DFT results

| Crystal | Symmetry | Case | Theory | Remark | Smallest eigenvalue of the on-site force-constant matrix of Pd [eV/Å²] | on-site IFC of Pd (intermediate axis) [eV/Å²] | on-site IFC of Pd (stiffest axis) [eV/Å²] |
|---|---|---|---|---|---|---|---|
| zinc-blende Ge0.5Si0.5 | F-43m | Pd substitutional on Ge (PdGe), ordered model, charge q = 0 | PBEsol | rough, as its electronic state depends on the k-points; the force constants are rough | 10.2 | 10.3 | 16.2 |
| wurtzite aluminum nitride | - | Pd substitutional on Al (PdAl), neutral charge state, spin magnetic moment 3 μ_B | PBEsol | - | 10.5 | 11.1 | 11.1 |
| zinc-blende gallium arsenide | F-43m | Pd substitutional on Ga (PdGa), q = -1 | HSE06 | rough, as its electronic state depends on the k-points; rough, as an atom is too loosely held to be harmonic; the force constants are rough | 4.4 | 11.3 | 12.2 |